Calculated properties

formula & space group & case & theory & result \\
\hline
(102)-oriented BaMgPF surface & P4/nmm & - & DFT (r2SCAN) & surface formation energy 0.59 J/m2 \\
Bi$_{2}$ZrO$_{4}$Se & P4/mmm & - & DFT (r2SCAN) & calculated minimum direct energy gap 1.78 eV \\
CsBa$_{11}$Th$_{4}$Au$_{24}$Zn$_{8}$ & P6/mmm & compare: mixture & DFT (LDA) & volume V calculated within the local density approximation (LDA) 25.08 Å3/atom; energy of formation ΔE$_{f}$ (DFT-LDA) -0.598 eV atom⁻¹ \\
Cd-Zn compound Cd$_{2}$Zn & P$\bar{3}$m1 & (11$\bar{2}$2) face & r2SCAN+rVV10 & electron work function 4.10 eV \\
InGa$_{2}$Sb$_{2}$As & Cmc2$_{1}$ & - & r2SCAN+rVV10 & volume 28.2 Å3/atom \\
Tm2TiO5 & C2/c & - & hybrid DFT (HSE06) & volume 13.9 Å3/atom \\
SrCa$_{4}$Ni$_{5}$B$_{5}$N$_{5}$ & P4/n & - & r2SCAN+rVV10 & shear modulus 78 GPa; E 196 GPa \\
Y2Mn3Al9 & Cmcm & (110) surface & DFT (r2SCAN) & electron work function 4.32 eV \\
Hf$_{2}$O$_{3}$S & P2$_{1}$/c & - & hybrid DFT (HSE06) & calculated band-gap energy 3.11 eV \\
Ti11Mo10Al59 & C2/m & - & DFT (r2SCAN) & E$_{form}$ -0.39 eV atom⁻¹ \\
iridium tin arsenide IrSnAs & Pmn2$_{1}$ & - & r2SCAN+rVV10 & bulk modulus B 148 GPa \\
GdGa$_{18}$B$_{5}$N$_{24}$ & P1 & - & DFT (r2SCAN) & E$_{form}$ -0.64 eV atom⁻¹ \\